Computed values

compound	system	method	remark	result
free-standing (1̄11) slab of monoclinic (P21/c) ZrO₂ with 6 cation layers	Zr-site In doping at mid-thickness, 2 In and 1 vacant O site per 44 Å² of film, uncapped	one-shot HSE06 on r²SCAN+rVV10 orbitals and geometries	not checked against measurements	solution energy (taking up bixbyite In2O3 and giving off monoclinic ZrO2) 0.981 eV per In
free-standing (110)-cut membrane of rutile-structured SnO₂ (P42/mnm) comprising 6 cationic layers	2×1 cell, bare, 2 In_Sn + 1 V_O per 43 Å² cell, dopants in the second cation layer	r²SCAN+rVV10	not checked against measurements	solution energy (taking up bixbyite In2O3 and giving off rutile SnO2) 1.122 eV per In; change on doping in the vacuum-level step (face near the dopants minus far face) -0.03 eV
free-standing wurtzite (P6_3mc) ZnO(101̄0) slab with 6 cation layers	2×1 in-plane supercell, bare slab, 1 In replacing Zn plus 1 N replacing O in a 34 Å² cell, dopants in the film's middle layers	one-shot HSE06 on r²SCAN+rVV10 orbitals and geometries	not checked against measurements	solution energy (taking up bixbyite In2O3 and NH3 and giving off wurtzite ZnO and H2O) 1.982 eV per In